Calculated properties

Within MACE-MPA-0 (machine-learned potential), TiAl₂GaO₆ (R3) is found to have a formation energy per atom of -2.8 eV atom⁻¹.